Calculated properties

Compound & System & Functional & Remark & Result \\
\hline
one He atom on free-standing pristine monolayer 1H-MoTe2 & in its physisorption well & r2SCAN+rVV10 & - & out-of-plane distance from the sheet's midplane 5.52 Å; QTAIM charge of He 0.00 e; minimum He(guest)–Te(sheet) distance 4.23 Å; max. atomic displacement (sheet) 0.00 Å; total magnetic moment 0.00 Bohr magnetons \\
one H atom on free-standing graphene with a six-atom hole (one ring) whose 6 rim atoms each carry one H & at the transition state for passing through & r2SCAN+rVV10 & changing places with one of the sheet's atoms may be far easier; changing places with one of the sheet's atoms is probably far easier & out-of-plane distance from the sheet's midplane 0.01 Å; QTAIM charge of H 0.01 e; local magnetic moment of H (PAW sphere) 0.37 Bohr magnetons; shortest distance from the guest H to the sheet's H 1.81 Å; max. atomic displacement (sheet) 0.02 Å; sheet distortion energy ΔE$_{dist}$ 0.00 eV \\